Computed values

* h-BN (space group P6₃/mmc), Li_{B}: r2SCAN+rVV10 distance between Li and its nearest neighbor N in the -1 charge state 1.82 angstrom, Li displacement from the ideal lattice site, charge state -1 1.14 angstrom, distance between Li and its nearest neighbor N in the -2 charge state 1.77 angstrom, Li displacement from the ideal lattice site, charge state -2 0.87 angstrom
* alpha-Si3N4 (space group P31c), Li on Si's site, on the 6c site with 4 N neighbours at a mean 1.74 Å: r²SCAN (remark: this charge state isn't settled) distance between Li and its nearest neighbor N in the +3 charge state 2.00 angstrom, Li displacement from the ideal lattice site, charge state +3 2.12 angstrom, distance between Li and its nearest neighbor N in the +2 charge state 1.99 angstrom, Li displacement from the ideal lattice site, charge state +2 1.91 angstrom, distance between Li and its nearest neighbor N in the 0 charge state 1.89 angstrom, Li displacement from the ideal lattice site, charge state 0 1.23 angstrom
* w-AlN, Li_{Al}: r²SCAN distance between Li and its nearest neighbor N in the +4 charge state 1.88 angstrom, Li displacement from the ideal lattice site, charge state +4 1.39 angstrom, distance between Li and its nearest neighbor N in the -1 charge state 1.95 angstrom, Li displacement from the ideal lattice site, charge state -1 0.17 angstrom